DFT results

With HSE06, we obtain for CuPdO2 (Pmmm) (temperature: 300) (remark: without scattering by spins) a lattice thermal conductivity (LTC) along the highest-LTC direction, HSE06-BTE, 300 K of 106.62 W m-1 K-1, an average lattice thermal conductivity without isotope scattering at 300 K from the Boltzmann transport equation using HSE06 of 76.86 W m-1 K-1, a lattice thermal conductivity κa at 300 K (Boltzmann transport, HSE06 hybrid functional) of 58.13 W m-1 K-1, a bb component of the lattice thermal conductivity tensor at 300 K (BTE with HSE06 force constants) of 106.62 W m-1 K-1 and a phonon thermal conductivity along c at 300 K from Boltzmann transport calculations with the HSE06 hybrid functional of 48.26 W m-1 K-1.

Calculations on Ag3Au3Ge4Si6P12 (R3m) with r²SCAN yield a crystal density of 5.48 g cm⁻³, a ΔE vs. competing phases of 13 meV per atom and an E_coh of 3.84 eV/atom.